Simulation summary

Within r2SCAN meta-GGA, the (001) surface of SrZnF4 (I41/a) is found to have a surface energy of 0.5 J m⁻².
Within r2SCAN meta-GGA, BPtRe5 (013) (#63) is found to have a surface energy of 3.0 J m⁻².
Within r2SCAN meta-GGA, Au3Ca2Y (#65) is found to have a net spin moment of 0.0 μ_B/atom.
Al3MnSc2 (#166) was studied in r2SCAN meta-GGA (remark: the magnetic order is undecided), where its net spin moment equals 0.0 μ_B/atom.
HfO6Zr2 (#29) was studied in r2SCAN meta-GGA, where its bulk modulus equals 210 GPa.
AlLiMgZr (331) (#216) was studied in r2SCAN meta-GGA, where its surface energy equals 1.2 J m⁻².
The (0001) surface of Mg2VB5 (R-3m) was studied in r2SCAN meta-GGA, where its surface energy equals 0.9 J m⁻².
Ru2PS3 (P21) was studied in DFT (PBEsol), where its G-modulus equals 64 GPa and its E equals 174 GPa.
Ag9O24Ta8 (0001) (#148) was studied in r2SCAN meta-GGA, where its surface energy equals 0.3 J m⁻².
BaIn2O4 (Pnma) was studied in r2SCAN meta-GGA, where its G-modulus equals 63 GPa and its E equals 165 GPa.
Se2Si13 (#115) was studied in r2SCAN+rVV10, where its calculated density equals 2.73 g cm⁻³, its energy relative to the most stable decomposition products equals 39 meV per atom and its energy of cohesion equals 4.60 eV atom⁻¹.
Within r2SCAN+rVV10, HfSe4Sn (#26) is found to have a barrier height for layer gliding of 1.53 meV/Å^2 and a barrier height for layer gliding (at the higher-barrier gap where there are two) of 1.53 meV/Å^2.
K2S3Ti (#15) was studied in r2SCAN+rVV10, where its E_form equals -1.6 eV atom⁻¹.
Within r2SCAN+rVV10, InLiTe2 (#115) is found to have a cell volume per atom of 32 Å^3/atom.
AlBe2CuTe4 (#82) was studied in HSE06 with spin-orbit coupling where it matters, averaged at 300 K, over all directions, where its average hole effective mass (HSE06) equals 0.44 m₀.
In4O3Sc6Sr2Y2 (#139) was studied in r2SCAN meta-GGA, where its cell volume per atom equals 22 Å^3/atom.
Within r2SCAN+rVV10, CuN3Si2 (#36) is found to have a calculated density of 4.56 g cm⁻³, an energy relative to the most stable decomposition products of 126 meV per atom and an energy of cohesion of 5.61 eV atom⁻¹.
Within r2SCAN+rVV10, Ge2SbTeZr2 (#129) is found to have a G-modulus of 54 GPa and an E of 125 GPa.
Within r2SCAN+rVV10, AgAlBe2Te4 (#82) is found to have an E_form of -0.4 eV atom⁻¹.
Within r2SCAN+rVV10, F31K33O (#160) is found to have a calculated density of 2.59 g cm⁻³, an energy relative to the most stable decomposition products of 28 meV per atom and an energy of cohesion of 3.79 eV atom⁻¹.
Within r2SCAN+rVV10, Cs2MnSe2 (#49) is found to have a calculated density of 3.78 g cm⁻³, an energy relative to the most stable decomposition products of 61 meV per atom and an energy of cohesion of 3.34 eV atom⁻¹.
BeGdO4Sc (#62) was studied in r2SCAN meta-GGA, where its cell volume per atom equals 11 Å^3/atom.
BrLa2O4Y (#123) was studied in r2SCAN meta-GGA, where its surface energy weighted by Wulff facet area fractions equals 0.53 J m⁻², its largest {hkl} Wulff area fraction equals 41 %, its equilibrium morphology flatness equals 1.86, its elongation of the equilibrium crystal habit equals 1, its sphericity Ψ of the equilibrium particle shape equals 0.87 and its E_f of a 5 nm nanoparticle equals -3.421 eV atom⁻¹.
Ag7Se6Sr2 (#162) was studied in r2SCAN meta-GGA, where its cell volume per atom equals 24 Å^3/atom.
CaCs2F6Hg (#146) was studied in r2SCAN meta-GGA, where its self-trapping energy E_ST for electrons equals 1.48 eV, its separation between the self-trapped electron level and the bottom of the conduction band equals 3.44 eV and its self-trapping energy of a metal- or metalloid-centered electron polaron equals 1.48 eV.
Within HSE06 hybrid DFT, B144O23Ru (#156) is found to have a computed energy gap of 1.7 eV.
Within r2SCAN meta-GGA, K2PdS12Si5 (100) (#85) is found to have an ionisation energy of 5.0 eV.
BiKO3 (#148) (start: r²SCAN) was studied in GW (G₀W₀@r2SCAN), where its computed energy gap equals 3.1 eV. Experimentally, BiKO3 (phase not stated) has a band gap of 2.04 eV.
ordered Ba0.5Sr1.5InO3Cl (#113) was studied in r2SCAN+rVV10, where its calculated density equals 5.37 g cm⁻³, its energy relative to the most stable decomposition products equals 19 meV per atom and its energy of cohesion equals 5.02 eV atom⁻¹.
FeRh2S4 (#227) was studied in HSE06 hybrid DFT, where its computed energy gap equals 1.4 eV.
Within r2SCAN meta-GGA, AgBa7Ca8O16 (#6) is found to have a cell volume per atom of 17 Å^3/atom.
ordered BeSe0.25S0.75 (100) (#31) was studied in r2SCAN meta-GGA, where its surface energy equals 0.6 J m⁻².